Computed values

| Compound | Symmetry | System | Theory | Remark | Result |
|---|---|---|---|---|---|
| hydroxylated monoclinic HfO2 (-111) facet with 2.3 terminal OH and 2.3 μ-OH groups per nm² | - | surface O atom (bonded to 3 Hf, and to Mo of the adsorbate; 1.1 Å below the adsorbate-free surface's top heavy atom) beside the adsorbed product of the step O-MoCl4* + H2O → O-MoCl3(OH)* + HCl (earlier: MoCl5 binds at O-H and loses Cl as HCl), adsorption density 0.76 nm⁻² | r2SCAN on r2SCAN+rVV10 geometries | the product may have lower forms | Bader effective charge of oxygen in the ground state -1.29 e; q_Bader(O) with the core hole (hole charge included) -0.82 e |
| (101) surface of α-cristobalite SiO2 with a single-silanol density of 4.9 nm⁻² | - | surface O atom (bonded to Si, and to Sb of the adsorbate; 0.4 Å below the adsorbate-free surface's top heavy atom) beside the adsorbed product of the step O-Sb(NMe2)2* + H2S → O-Sb(NMe2)(SH)* + HNMe2 (earlier: Sb(NMe2)3 binds at O-H and loses NMe2 as HNMe2), adsorption density 0.61 nm⁻² | r2SCAN on r2SCAN+rVV10 geometries | the product may have lower forms | Bader effective charge of oxygen in the ground state -1.47 e |
| HfZrO4 | Pc | Sc on Hf's site next to Sr on Hf's site, polar orthorhombic phase, Hf and Zr in alternate (001) planes, charge -1, atom: O with 1 O at 1.49 Å, 1 Sc at 2.12 Å, 1 Zr at 2.16 Å and 1 Sr at 2.53 Å, 2.1 Å from the defect | r2SCAN | - | ground-state partial charge on oxygen from Bader analysis -0.73 e; Δq_Bader(O) relative to the pristine bulk 0.59 e |
| hafnon (HfSiO4) | - | La_Hf–Vac_O center, charge +1, atom: O with 2 Si at 1.66 to 1.75 Å and 1 Hf at 2.30 Å, 4.2 Å from the defect | r2SCAN | - | ground-state partial charge on oxygen from Bader analysis -1.61 e; Δq_Bader(O) relative to the pristine bulk -0.13 e |
| wurtzite ZnO | No. 186 | Ag_Zn–Li_i center, charge state 0 | r2SCAN | - | ⟨q_Bader⟩ over 2 O atoms at 1.8 Å from the defect centre -1.30 e; average Bader charge of 2 O atoms 2.9 Å from the defect center (lower-valued of 2 types at that distance) -1.25 e; O QTAIM charge (single atom, 2.9 Å from the defect centre, higher-valued of 2 site types there) -1.22 e; ⟨q_Bader⟩ over 4 Zn atoms at 2.9 Å from the defect centre 1.25 e; O Bader charge (one atom, 3.0 Å from the defect center) -1.32 e; Zn Bader charge (one atom, 3.9 Å from the defect center) 1.25 e |
| monoclinic ZrO2 | P21/c | Mg on Zr's site next to Sc on Zr's site, charge -1 | r2SCAN | - | average Bader charge of 2 O atoms 3.1 Å from the defect center (lower-valued of 2 types at that distance) -1.33 e; O QTAIM charge (single atom, 3.1 Å from the defect centre, higher-valued of 2 site types there) -0.77 e; O Bader charge (one atom, 3.2 Å from the defect center) -1.32 e; O Bader charge (one atom, 3.8 Å from the defect center) -1.35 e; O Bader charge (one atom, 3.9 Å from the defect center) -1.38 e; Zr Bader charge (one atom, 4.4 Å from the defect center) 2.65 e |
| surface-hydroxylated anatase TiO2(001) (4.7 OH_t/nm²) | - | surface O atom (bonded to H and Ti, and to Hf of the adsorbate; 0.5 Å above the adsorbate-free surface's top heavy atom) beside intact adsorbed HfI4, adsorption density 0.78 nm⁻² | r2SCAN on r2SCAN+rVV10 geometries | the real surface's full reconstruction is left out | Bader effective charge of oxygen in the ground state -1.30 e; q_Bader(O) with the core hole (hole charge included) -0.83 e |
| OH/H-terminated Ge(100)-(2×1) (one of each per dimer, all OH on the same side of the dimer row) | - | surface O atom (bonded to H and Ge, and to Al of the adsorbate; 0.1 Å below the adsorbate-free surface's top heavy atom) beside the adsorbed product of the step O-H* + AlMe2(OiPr) → O-AlMe(OiPr)* + CH4, adsorption density 0.78 nm⁻² | r2SCAN on r2SCAN+rVV10 geometries | the product may have lower forms | Bader effective charge of oxygen in the ground state -1.34 e; q_Bader(O) with the core hole (hole charge included) -0.84 e |
| α-Al2O3 | R-3c | Ca on Al's site next to interstitial H, charge 0, atom: O with 1 H at 0.98 Å, 3 Al at 1.91 to 2.14 Å and 1 Ca at 2.37 Å, 1.0 Å from the defect | r2SCAN | - | ground-state partial charge on oxygen from Bader analysis -1.54 e; Δq_Bader(O) relative to the pristine bulk 0.13 e |
| monoclinic Ga2O3 | - | Mg_Ga–Ga_i center, net charge 0, at the Ga lattice position having 6 O atoms 1.94 to 2.08 Å away | r2SCAN | - | O Bader charge (one atom, 3.0 Å from the defect center) -1.30 e; average Bader charge of 2 Ga atoms 3.1 Å from the defect center (lower-valued of 2 types at that distance) 1.89 e; Ga QTAIM charge (single atom, 3.1 Å from the defect centre, higher-valued of 2 site types there) 2.00 e; Ga Bader charge (one atom, 3.2 Å from the defect center) 2.00 e; Ga Bader charge (one atom, 3.3 Å from the defect center) 1.98 e; O Bader charge (one atom, 4.3 Å from the defect center) -1.31 e |